Calculated properties

With PBEsol, we obtain for ordered HgBeS0.5Se1.5 (P3m1, #156) a G_VRH of 18.88 GPa, a Hill Young's modulus EH of 51.41 GPa, an elastic stiffness c11 of 82.83 GPa, an elastic stiffness c12 of 41.12 GPa, an elastic stiffness c13 of 44.17 GPa and an elastic stiffness c33 of 152.4 GPa.
Calculations on ordered Mg0.25Hg0.5Zn0.25Te (R3m, #160) with PBEsol yield a G_VRH of 14.55 GPa, a Hill Young's modulus EH of 39.09 GPa, an elastic stiffness c11 of 64.96 GPa, an elastic stiffness c12 of 32.21 GPa, an elastic stiffness c13 of 27.76 GPa and an elastic stiffness c33 of 69.45 GPa.
With PET-OMAD-S (machine-learned potential), we obtain for the hafnium tin sulfide Hf3SnS8 (P2, #3) a G_VRH of 38.10 GPa, a Hill Young's modulus EH of 98.41 GPa, a highest Gamma-point phonon wavenumber of the calculated cell of 387.8 cm^-1, a mixing energy relative to SnS2 and HfS2 in the Pbcn structure of 4.337 meV/atom, a Poisson's ratio (Hill) of 0.292 and a polycrystalline longitudinal sound velocity of 4.695 km s⁻¹.
Calculations on ordered Cs1.5Rb0.5Te (P-4m2, #115) with PET-OMat-S (machine-learned potential) yield a G_VRH of 4.16 GPa, a Hill Young's modulus EH of 10.95 GPa, an elastic stiffness c11 of 15.60 GPa, an elastic stiffness c12 of 8.04 GPa, an elastic stiffness c13 of 6.40 GPa and an elastic stiffness c33 of 17.12 GPa.
With PET-MAD-S 1.6 (machine-learned potential), we obtain for ordered Mg0.25Cd0.25Zn0.5S (R3m, #160) a G_VRH of 23.23 GPa, a Hill Young's modulus EH of 62.33 GPa, an elastic stiffness c11 of 101.8 GPa, an elastic stiffness c12 of 46.61 GPa, an elastic stiffness c13 of 43.41 GPa and an elastic stiffness c33 of 119.4 GPa.
Calculations on MgCoGa intermetallic (I4mm, #107) with HISS (remark: doubtful) yield a G_VRH of 44.57 GPa, a Hill Young's modulus EH of 100.4 GPa, an elastic stiffness c11 of 83.72 GPa, an elastic stiffness c12 of 38.97 GPa, an elastic stiffness c13 of 24.17 GPa and an elastic stiffness c33 of 67.19 GPa.
With PBEsol, we obtain for ordered In0.75Ga0.25Sb (Pm, #6) a G_VRH of 21.30 GPa, a Hill Young's modulus EH of 55.05 GPa, a Poisson's ratio (Hill) of 0.292, an empirically estimated Vickers hardness of 3.217 GPa, a polycrystalline longitudinal sound velocity of 3.579 km s⁻¹ and a polycrystalline shear wave velocity of 1.940 km s⁻¹.
Calculations on Ti2VBi intermetallic (P4/mmm, #123) with PET-OMat-S (machine-learned potential) yield a G_VRH of 39.77 GPa, a Hill Young's modulus EH of 106.2 GPa, an elastic stiffness c11 of 165.7 GPa, an elastic stiffness c12 of 82.06 GPa, an elastic stiffness c13 of 72.19 GPa and an elastic stiffness c33 of 178.8 GPa.